r2SCAN+rVV10 predicts that nitryl fluoride (10-1) (No. 15) has a surface energy σ of 0.1 J/m^2.

r²SCAN predicts that elpasolite Cs2NaErF6 (100) has a surface energy σ of 0.4 J/m^2.

r²SCAN predicts that ordered Cd0.5Zn0.5Br2 (100) (No. 110) has a surface energy σ of 0.1 J/m^2.

r²SCAN gives the (051) surface of Cr9C7N2 (Amm2) (no spin) a surface energy σ of 3.8 J/m^2.

GGA-PBEsol predicts that Y2Zr6N7 (100) (No. 225) has a surface energy σ of 1.5 J/m^2.

r2SCAN+rVV10 gives ordered Cd0.5Zn0.5S (100) (No. 33) a surface energy σ of 0.6 J/m^2.

r²SCAN predicts that Mg2Cu6Si3 (101) (No. 72) (remark: perhaps lowered by a distortion) has a surface energy σ of 0.8 J/m^2.

r²SCAN gives Pb2FeRuO6 (01-12) (No. 146) (remark: may be polar) a surface energy σ of 0.8 J/m^2.